- In$_2$CuLiTe$_4$ (I$\bar{4}$), neutral In antisite on the Li site (InLi), +2% biaxial (001) strain, 32-atom supercell, elemental reference states: DFT-PBEsol (remark: doubtful) E$_f$ 2.45 eV
- MoSiC$_2$ (P6$_3$mc), neutral Cu in an interstitial position (Cu$_\text{i}$), 32-atom supercell, referenced to the pure elements: DFT (LDA) (remark: doubtful: it includes the strain energy of another functional's geometry) E$_f$ 0.69 eV
- TaTiBa$_2$O$_6$ (P4/mmm), neutral vacant Ba site (VBa), 30-atom supercell, referenced to the pure elements: DFT-PBEsol E$_f$ 3.43 eV
- NiPtFeMn (P4mm), neutral vacant Mn site (VMn), 32-atom supercell, referenced to the pure elements: DFT-PBEsol E$_f$ 1.35 eV